Calculated properties

clean (0001) surface of cobalt, surface Co atom (bonded to H and 9 Co; level with the adsorbate-free surface's top heavy atom; one of 2 alike) beside the adsorbed product of the step BH3 → BH2* + H*, θ = 1.19 nm⁻² by RPBE ΔSCF on r²SCAN+rVV10 geometries (remark: its lab check passed, but had no case like this; its calibration, in a metal, may not carry over; the product may have lower forms; about the mean of a spin-split line) → Co 2p3/2 binding energy (referenced to the Fermi level, calibrated to one measured line) 778.16 eV